DFT results

compound & space group & case & theory & remark & result & lab value \\
\hline
CdZnSeTe & Cm & neutral Zn-on-Cd antisite, under +2.25% of biaxial strain in the (11-20) plane (on the ordered crystal's own axes), 32-atom cell, from the pure elements & PBE & - & formation energy 0.1 eV & - \\
Ga3As2Sb & I-4m2 & (100) surface, 6.2 Å film & PBEsol & - & surface energy 0.7 J/m2 & - \\
rutile titania (100) & - & 9.2 Å thick film & PBEsol & - & surface energy 0.8 J/m2 & TiO2 (rutile, P42/mnm): mean surface energy 2.2 J/m² (calorimetry) \\
HfW3O8 & Pmmm & - & PBEsol & - & formation energy -2.2 eV/atom & - \\
Ir3Ru & No. 44 & - & PBEsol & - & volume 14 Å³/atom & - \\
Sc2Ge2Te5 & No. 164 & Hf_Sc center, sublattice concentration 1/8 & rev-vdW-DF2 & doubtful & net spin moment of the cell 0.369 μB; largest spin moment on one atom 0.079 μB & - \\
Ga2AlAs3 & No. 44 & V_Ga^{0} center, 30-atom host supercell & PBE & - & mean outward shift of the defect site's first shell of neighbours -0.206 Å; largest shift of a host atom 0.256 Å & - \\
MnCo (11-20) & No. 187 & 8.5 Å thick film & SevenNet-l3i5 (machine-learned potential) & - & surface energy 3.0 J/m2 & - \\
PbBi & P4/mmm & (110) surface, 10.0 Å film & PBE & - & surface energy 0.3 J/m2 & - \\
Sr2RuNbO6 & No. 87 & V_O^{0} center (4-fold site), 30-atom supercell, referenced to the pure elements & MACE-MPA-0 (machine-learned potential) & - & formation energy 4.5 eV & - \\
BiSbTe3 & No. 10 & - & LDA & doubtful: the gap is so narrow that the bands may be crossed or inverted & calculated band gap 0.1 eV & - \\
BaSb2O6 (barium antimonate) & No. 162 & Y_Ba center, sublattice concentration 1/6 & LDA & doubtful: it includes the strain energy of another functional's geometry & substitution energy 0.6 eV & - \\